{"formula": "TiIrPt₂", "sg": "No. 123", "case": "Ag_Pt center, substitution level 1/16", "xc": "HSE06", "energy of substitution [eV]": 1.76}
{"formula": "SrRh₆GeAs₃", "sg": "No. 187", "case": "Sn_As center, substitution level 1/9", "xc": "r²SCAN+SOC", "remark": "doubtful: it includes the strain energy of another functional's geometry", "energy of substitution [eV]": 0.58}
{"formula": "Gd2S3", "sg": "Pnma", "case": "As substituting for S (site 3 of 3), 1 in 24", "xc": "PET-OMat-S+D3(BJ) (machine-learned potential)", "energy of substitution [eV]": 2.87}
{"formula": "HfZrCS", "sg": "No. 187", "case": "Ge_C center, substitution level 1/8", "xc": "PET-MAD-S 1.6 (machine-learned potential)", "energy of substitution [eV]": 2.73}
{"formula": "SbTe", "sg": "No. 164", "case": "P_Sb center (site 2 of 3), substitution level 1/24", "xc": "LDA", "remark": "doubtful: it includes the strain energy of another functional's geometry", "energy of substitution [eV]": 0.88}
{"formula": "Ba₅Au₂Ga", "sg": "No. 69", "case": "Cu_Au center, substitution level 1/8", "xc": "r²SCAN", "remark": "doubtful: it includes the strain energy of another functional's geometry", "energy of substitution [eV]": 1.71}
{"formula": "Ga₃Al₄N₇", "sg": "No. 8", "case": "Zn_Ga center (site 1 of 3), substitution level 1/6", "xc": "PBEsol", "energy of substitution [eV]": 2.58}
{"formula": "D019 Ti3Sn", "sg": "P63/mmc", "case": "Ta substituting for Sn, 1 in 6", "xc": "SevenNet-l3i5 (machine-learned potential)", "energy of substitution [eV]": 1.51}
{"formula": "Nb3Au", "sg": "Pm-3n", "case": "Ca substituting for Au, 1 in 8", "xc": "r²SCAN", "energy of substitution [eV]": 3.60}
{"formula": "PdNiZn₅", "sg": "No. 123", "case": "Pt_Ni center, substitution level 1/4", "xc": "PBEsol", "remark": "doubtful", "energy of substitution [eV]": -0.58}
{"formula": "HfNbO₄", "sg": "No. 113", "case": "N_O center (next to 2 Hf and 1 Nb), substitution level 1/16", "xc": "HSE06", "remark": "doubtful: the cell isn't fully relaxed", "energy of substitution [eV]": 2.28}
{"formula": "Ti2TaMoCo8", "sg": "Pmm2", "case": "Mg substituting for Ti (next to 12 Co, 2 Ta and 2 Ti), 1 in 4", "xc": "r²SCAN+rVV10", "remark": "doubtful: it includes the strain energy of another functional's geometry", "energy of substitution [eV]": 0.78}